DFT (r2SCAN) gives intermetallic ScMn<sub>4</sub>Pd<sub>15</sub> (P4/mmm) an average Bader volume of Sc of 9.8 Å^3, an average Bader volume of Mn of 10.9 Å^3 and an average Bader volume of Pd of 16.5 Å^3. r²SCAN+rVV10 predicts that NaAtBr<sub>2</sub> (R-3m) has an electron mass m* in the basal (ab) plane of 1.2 m_0 and an effective mass of electrons along the crystallographic c axis of 0.19 m_0.